Simulation summary

Compound; Space group; Case; Theory; Remark; Specific surface energy [J m⁻²]
monoclinic Tm₅Pb₃Ge (010) surface; C2/m; -; r2SCAN; -; 1.02
orthorhombic Th₃SnO₈ (111) surface; Pca2₁; -; r2SCAN; -; 1.34
hexagonal Y₂ZrBeB₅ (11-26) surface; P-6m2; -; r2SCAN; -; 2.00
tetragonal Be₂Si₂C₃ (103) surface; P4₂/nmc; -; r2SCAN; -; 2.48
LiY6Al3S14; P3; (2-1-11) surface; r2SCAN+rVV10; -; 0.88
tetragonal Li₂Ti₃Pt₂AuIn₃ (114) surface; I-4m2; -; r2SCAN; may be polar; 1.60
MgIrSbS3; P21; (101) surface; r2SCAN+rVV10; -; 0.86
rhombohedral TlBiSe₂ (10-17) surface; R-3m; -; r2SCAN+rVV10; -; 0.39
In2Te; P-3m1; (10-10) surface; r2SCAN+rVV10; -; 0.40
trigonal K₃Ba₄Mn₁₂Ga₄As₁₆ (10-12) surface; P-3m1; -; r2SCAN; -; 0.86
monoclinic Ca₃Mg₅Zn₁₀ (13-1) surface; Cc; -; r2SCAN; -; 0.97
cubic PtSbAs (201) surface; P2₁3; -; r2SCAN+rVV10; -; 1.56
MgAl3SiP5; C222; (011) surface; r2SCAN+rVV10; -; 1.06
orthorhombic Sc₃As₂Se (010) surface; Immm; -; r2SCAN; -; 0.67
orthorhombic HfCuSi (001) surface; Pnma; -; r2SCAN; -; 2.07
monoclinic HfTaO₃N (111) surface; P2₁; -; r2SCAN; -; 1.50